Compound  Space group  Theory  Result
KLi2PS4  #121  HSE06  C33 36.25 GPa; C44 18.11 GPa; Poisson's ratio (Voigt–Reuss–Hill average) 0.258; polycrystalline longitudinal elastic wave velocity v_l 5.109 km/s; v_t (polycrystal) 2.916 km/s; Debye temperature from elastic constants 346.6 K
Cd2Ga2S5  P-3m1  LDA  C33 75.13 GPa; C44 17.99 GPa; Poisson's ratio (Voigt–Reuss–Hill average) 0.313
CaNiSiGe2  I4mm  PBEsol  C33 149.6 GPa; C44 50.59 GPa; intraband plasma frequency ω_p (isotropic average) 5.099 eV; basal-plane Drude plasma energy ħω_p 5.414 eV; ω_p ∥ c 4.402 eV; orientation-averaged ρλ product 14.13 10⁻¹⁶ Ω m²
InGaBP3  P3m1  PBEsol  C33 219.8 GPa; C44 44.13 GPa; Poisson's ratio (Voigt–Reuss–Hill average) 0.276; empirical Vickers hardness estimate 7.007 GPa; polycrystalline longitudinal elastic wave velocity v_l 5.935 km/s; v_t (polycrystal) 3.302 km/s
F8Na6Sr  #148  PBEsol  C33 59.29 GPa; C44 16.16 GPa; Poisson's ratio (Voigt–Reuss–Hill average) 0.373; polycrystalline longitudinal elastic wave velocity v_l 4.485 km/s; v_t (polycrystal) 2.017 km/s; Debye temperature from elastic constants 281.0 K
Al2Co3W  #123  PBEsol  C33 343.6 GPa; C44 176.9 GPa; Poisson's ratio (Voigt–Reuss–Hill average) 0.243; polycrystalline longitudinal elastic wave velocity v_l 6.547 km/s; v_t (polycrystal) 3.815 km/s; Debye temperature from elastic constants 555.2 K
Mg2Pd3Si  #166  PBEsol  C33 258.0 GPa; C44 47.87 GPa; Poisson's ratio (Voigt–Reuss–Hill average) 0.302; polycrystalline longitudinal elastic wave velocity v_l 5.575 km/s; v_t (polycrystal) 2.971 km/s; Debye temperature from elastic constants 394.2 K
Sc2AuIn  P4/mmm  BLYP  C33 91.80 GPa; C44 37.42 GPa; Poisson's ratio (Voigt–Reuss–Hill average) 0.320; polycrystalline longitudinal elastic wave velocity v_l 3.854 km/s; v_t (polycrystal) 1.984 km/s; Debye temperature from elastic constants 235.6 K